low-density a-InGaZnO4 model with ρ = 5.24 g·cm⁻³, O atom (of a hydroxyl; neighbours Ga at 2.02 Å (which has 5 O), In at 2.06 Å (5 O); H at 0.981 Å; 0.98 Å from the defect) at interstitial H (charge +1; as a hydroxyl; nearest metals Ga at 2.5 Å, Ga at 2.6 Å, Zn at 2.6 Å, In at 2.7 Å and Ga at 2.9 Å), broadening = 1 eV, energy calibrated to expt. ZnO peak by r2SCAN with half a core hole (remark: not checked against measurements; a learned potential made the glass) -> O K-edge absorption cross section at the 1st of 2 peaks 0.52 Mb, X-ray absorption cross-section σ at the 2nd of 2 O K-edge peaks 1.22 Mb